DFT results

Compound & Space group & Case & Method & Remark & Result & observed \\
\hline
NiCoFe$_4$ & Pm & - & vdW-DF-C09 & doubtful: it includes the strain energy of another functional's geometry & ΔE$_f$ 0.02 eV/atom & - \\
GeSc$_2$S$_2$Te$_2$ & I-4m2 & - & PET-MAD-S 1.6 (machine-learned potential) & - & volume 25.4 Å^3/atom & - \\
Bi$_2$PbS$_2$Te$_2$ & R3m & - & r²SCAN+rVV10 & doubtful: it includes the strain energy of another functional's geometry & ΔE$_f$ -0.10 eV/atom & - \\
TiPdSi2 & Pmc21 & -0.5% biaxial strain in the (100) plane & DFT (PBEsol) & - & lattice parameter along the a axis 3.752 Å; cell parameter along the b axis 4.742 Å; lattice parameter c 6.509 Å; density 6.036 g/cm³; average nearest-neighbor distance ⟨d$_{NN}$⟩ 2.437 Å; shortest Pd–neighbor distance in the first coordination shell 2.432 Å & - \\
HfSiC$_2$ & P6$_3$mc & - & DFT (PBEsol) & - & ΔE$_f$ -0.02 eV/atom & - \\
KRbH$_4$N$_2$ & Pm & - & PBE+D3(BJ) & - & electron band mass 0.41 m_e & - \\
Ni$_4$MnLiO$_8$ & I-4m2 & - & PBE+U & - & volume 10.2 Å^3/atom & - \\
TaWN2 & P3m1 & -0.8% biaxial strain in the (0001) plane & DFT (PBEsol) & - & DOS near E$_F$ (about ±0.2 eV) 0.624 states/eV per atom; strain energy 1.568 meV per atom; average in-plane stress (tensile positive) -2.511 GPa & - \\
GePbCSn & P3m1 & - & DFT (PBEsol) & - & DOS near E$_F$ (about ±0.2 eV) 0.465 states/eV per atom; Fermi velocity averaged over the Fermi surface 7.051 10⁵ m/s & - \\
half-Heusler SnAuMg & - & - & DFT (PBE) & - & lattice parameter along the a axis 6.510 Å; density 8.185 g/cm³; average nearest-neighbor distance ⟨d$_{NN}$⟩ 2.819 Å; shortest Au–neighbor distance in the first coordination shell 2.819 Å; distance from Au to its farthest first-shell neighbor 2.819 Å & a = 6.41 Å (filled zinc blende type) \\
Ta4Nb2N3 & Cm & +1% biaxial strain in the (001) plane & r2SCAN meta-GGA & - & lattice parameter along the a axis 5.359 Å; cell parameter along the b axis 9.256 Å; lattice parameter c 4.910 Å; density 12.98 g/cm³; average nearest-neighbor distance ⟨d$_{NN}$⟩ 2.157 Å; shortest Ta–neighbor distance in the first coordination shell 2.150 Å & - \\
t-HfO$_2$ & - & shear strain of +3% between the [100] and [001] directions & DFT (PBE) & - & average nearest-neighbor distance ⟨d$_{NN}$⟩ 2.057 Å; shortest O–neighbor distance in the first coordination shell 2.054 Å; distance from O to its farthest first-shell neighbor 2.071 Å & - \\
Al$_6$P$_2$AsSb$_3$ & Pmm2 & - & DFT (PBEsol) & - & K$_0$ 66 GPa & - \\
ordered AlTe$_{0.5}$Se$_{0.5}$ & - & freestanding sheet & DFT (PBE) & without LO-TO splitting & ω$_{max}$(Γ) 434 cm^-1 & - \\
CuRuWTi & P4mm & - & PET-OMat-S (machine-learned potential) & without LO-TO splitting & ω$_{max}$(Γ) 269 cm^-1 & - \\
AgScCl$_4$ & P2/m & - & PET-OMat-S+D3(BJ) (machine-learned potential) & - & volume 24.6 Å^3/atom & - \\